Formula & Space group & System & Functional & Result \\
\hline
Zn2InPN4 & I-4 & - & MACE-MPA-0 (machine-learned potential) & elastic modulus C$_{44}$ 101.9 GPa; isotropic Poisson ratio (VRH) 0.280; speed of sound (longitudinal, polycrystalline) 6.476 km s⁻¹; polycrystalline shear wave velocity 3.579 km s⁻¹; elastic Debye temperature θ$_D$ 519.4 K \\
As4 Ga6 In1 Sb3 & Cm, #8 & - & PET-OMat-S (machine-learned potential) & formation energy -0.21 eV per atom \\
Hg1 Pb1 S2 & R-3m, #166 & at 1.5 gigapascals & vdW-DF & theoretical band gap E$_g$ 0.45 eV \\
Ag4 Ca1 Ge2 Pb1 S8 & P222, #16 & - & r2SCAN & m$_h$* (harmonic average over directions) 0.413 m0 \\
Cr6 V7 & R-3m, #166 & - & MACE-MPA-0 (machine-learned potential) & formation energy 0.05 eV per atom \\
M'-lutetium tantalate & - & - & RS-DDH & optical extinction coefficient at a wavelength of 589 nm 0.000 \\
Au1 Ni2 & P-3m1, #164 & - & PBEsol & total magnetic moment per atom 0.40 μ_B/atom \\
orthorhombic CaVO$_3$ & Pnma, #62 & - & OFR2 & formation energy -2.89 eV per atom \\